Computed values

WIr2Co in Amm2, Mn substituting for Ir (site 3 of 3), 1 in 16; DFT (PBEsol); a 4.253 angstrom; cell parameter along the b axis 5.402 angstrom; unit-cell edge length c 9.258 angstrom; average distance from the dopant site to its 12 nearest neighbors 2.626 angstrom; volume change per atom -0.954 %
nickel germanate in Fd-3m, substitutional Co on the Ge site, 1 out of 8; DFT (PBEsol); ΔE_sub 2.66 eV
Co3Ga2Al2 (0001) surface in R-3m, 19.2 Å thick film; SOGGA; D(E) averaged from about 0.2 eV below to about 0.2 eV above E_F 0.742 states/eV per atom
K2Na2PbO4 in C2/m; DFT (PBEsol); ΔE_f -1.30 eV atom⁻¹